Compound & Symmetry & Theory & Remark & Formation energy [eV per atom] \\
\hline
MnCdAsI & P3m1 & LDA & doubtful: it includes the strain energy of another functional's geometry & 0.07 \\